Simulation summary

Compound, System, Theory, Remark, Overall reaction energy per atom removed [eV]
fluorinated (111) facet of bixbyite Y2O3 carrying 3.1 F per square nanometre, "reaction Y* + 3 F* + 3 HNMe2(g) → Y vacancy + Y(NMe2)3(g) + 3 HF(g) at a top Y atom (originally bonded to 3 O and 3 F), 1.94 nm² surface cell", RPBE//r2SCAN+rVV10, r2SCAN+rVV10 missed its lab check on which materials etch, 10.68
GaF3(01-12) surface at a six-coordinate site, "reaction Ga* + 3 F* + 2 HCOOH(g) → Ga vacancy + GaF(HCOO)2(g) + 2 HF(g) at a top Ga atom (originally bonded to 6 F), 2.01 nm² surface cell", RPBE//r2SCAN+rVV10, r2SCAN+rVV10 missed its lab check on which materials etch, 1.84